| Crystal | Space group | System | Method | Remark | Result |
|---|---|---|---|---|---|
| hydroxylated wurtzite ZnO(0001), with 5.6 bridging OH per nm² | - | surface Zn atom (bonded to 4 O, and to N of the adsorbate; 1.1 Å below the adsorbate-free surface's top heavy atom) beside the adsorbed product of the step O-H* + Sn(iPr)(NMe2)3 → O-Sn(iPr)(NMe2)2* + HNMe2, coverage 0.92 per nm² | r2SCAN ΔSCF on r2SCAN+rVV10 geometries | its lab check passed, but had no case like this; the slab has an unscreened polarization field; the product may have lower forms | relaxation contribution to the Zn 2p3/2 chemical shift with respect to the substrate peak 0.08 eV |
| bare α-Al2O3(0001) | - | surface Al atom (bonded to 3 O, and to O of the adsorbate; 0.2 Å above the adsorbate-free surface's top heavy atom; one of 3 alike) beside intact adsorbed dicobalt hexacarbonyl tert-butylacetylene, coverage 0.73 per nm² | HSE06 ΔSCF on r2SCAN+rVV10 geometries | its lab check passed, but had no case like this; its calibration, in a metal, may not carry over; a bond of the surface opens | Al 2p3/2 core ionization energy (relative to the vacuum level of the surface with no adsorbate, calibrated using one experimental peak) 78.83 eV |
| disilicon dinitride oxide | Cmc21 | B_{Si}–C_{N} complex, lowest-energy configuration for each charge state | DD-r2SCAN | the pair may not be bound; not checked against measurements | relaxation volume (charge state -2, electron reservoir at the VBM) 2.2 Å³; relaxation volume in charge state -2 with the Fermi level at the conduction band minimum -18.0 Å³; dΔE_f/dε for (001) in-plane biaxial strain (positive in tension), q = -2, ε_F = 0 at the VBM -32 meV/%; strain sensitivity of the charged-state formation energy at the VBM, q = -2, uniaxial tensile stress along [100], signed per unit tensile strain -26 meV/% |
| a-SiO2 terminated by OH at an areal density of 4.1 nm⁻² | - | band of the Si-O stretch of OH bonded to Si (mixed with the motion of the slab's own bonds; one mode per cell) at the reacting site after the step O-H* + (O)2Hf(C5H5)(NMe2)* → (O)3Hf(C5H5)* + HNMe2 (earlier: HfCp(NMe2)3 binds at O-H and loses NMe2 as HNMe2, then the grafted group loses NMe2 as HNMe2 to another O-H), simulation cell of 1.5 nm² | rev-vdW-DF2 | not checked against measurements; one small patch, and a learned potential made the glass; the product may have lower forms | I_IR per cell (E ⊥ surface) 0.7 km/mol |
| intermetallic Ru2Al3 | I4/mmm | one C atom captured by the Al monovacancy, most favorable of the nonequivalent Al sites, C surrounded by 4 Ru and 1 Al, counting the cost of creating the vacancy, C supplied by CH4 with H2 evolution, Al chemical potential from its elemental phase | PBEsol on rescaled r2SCAN geometries | not checked against measurements | E_sol (no ZPE) 3.80 eV; ΔE_sol (with r2SCAN ZPE correction) 3.24 eV |
| Zr-doped MgZnO2 (Pmc2₁) with 3.12% of the Mg sites replaced by Zr (6.6×10²⁰ cm⁻³) | - | ordered alloy, neutral dopants in a periodic supercell, undoped r2SCAN lattice parameters, without SOC | r2SCAN meta-GGA | the same calculation in HSE06 missed its lab check | theoretical doping-induced band gap change between the host-like band edges -0.067 eV |
| a-Ga-Zn-O (cation ratio Ga:Zn = 1:2) | - | O atom (bonded to 2 Ga and 1 Zn; 2.95 Å from the defect) at an O vacancy with one H 4.0 Å away (charge -1; as H on metal; the missing O was bonded to 1 Ga and 2 Zn; the metals nearest to the vacant site are Zn at 1.4 Å, Zn at 1.7 Å, Ga at 2.1 Å, Ga at 3.1 Å and Zn at 3.2 Å) | LAK on r2SCAN geometries | such values missed their lab check; a learned potential made the glass; metals trap two of the electrons, and in HSE06 such forms are almost never as stable as charge +1; the sign means little, as η is near 1 | ¹⁷O quadrupole coupling constant (C_Q) -4.08 MHz |
| interstitial oxygen near the interface between amorphous HfO2 and the underlying amorphous In3GaZn2O8 | - | charge-dependent bonding (+2: 3 Hf + 1 O, -2: 3 Hf), 5.1 Å within a-HfO2 from interface 1 | HSE06 hybrid DFT | one site in one model; a metastable level; the defect moves or rebonds away from this site; this method missed its lab check | ε(0/-1) − E_VBM, a-In3GaZn2O8 1.37 eV; CTL (0/-1) depth below the a-In3GaZn2O8 CBM 0.90 eV; ε(0/-1) − E_VBM, a-HfO2 1.81 eV; CTL (0/-1) depth below the a-HfO2 CBM 3.74 eV |
| gaseous HfH2Cl2 | - | name: dichlorodihydridohafnium | binary-encounter-Bethe (BEB) theory on G0W0 levels//ωB97X-D3(BJ) | not checked against measurements | total electron ionization cross section at 100 eV 11.3 Å²; total electron ionization cross section at 200 eV 8.69 Å²; total electron ionization cross section at 500 eV 4.98 Å²; total electron ionization cross section at 1000 eV 2.99 Å² |
| lutetium monosilicide | Cmcm | Lu_{i} defect | RPBE + transition-state theory with r2SCAN vibrations | the same calculation in r2SCAN missed its lab check on diffusion in compounds; its lowest form is Lu on Si's site plus Si interstitial | log10 of the defect diffusion coefficient along the a axis in cm²/s at 300 °C -13.9 |
| clean InN(0001)-2×2 with In adatoms | - | reaction Si2H6(g) → SiH3* + SiH3* (dissociative adsorption; SiH3 goes to the In adatom and SiH3 to the In rest atom) at an adatom and the nearest rest atom (bare In and bare In), 1.30 nm² cell | transition-state theory on RPBE//r2SCAN+rVV10 | r2SCAN+rVV10 missed its lab check on barriers; a lower path may exist; its electronic state is in doubt | log10 of the gas-surface reaction rate in s⁻¹ per free site at a reactant gas pressure of 1 Torr and 400 °C -5.5; log10 of the gas-surface reaction rate in s⁻¹ per free site at a reactant gas pressure of 1 Torr and 550 °C -4.0; log10 of the gas-surface reaction rate in s⁻¹ per free site at a reactant gas pressure of 1 Torr and 700 °C -2.9 |
| zinc-blende gallium(III) antimonide | - | H_{i} defect, charge +1, C3v symmetry, atom: the defect's H, with 1 Sb and 1 Ga as neighbours | r2SCAN meta-GGA | - | highest single-atom vibrational wavenumber with all other atoms frozen 1778 1/cm; ν̃_E (intermediate-stiffness axis, all other atoms fixed) 327 1/cm; lowest principal Einstein frequency of the atom with the rest of the lattice held fixed 325 1/cm |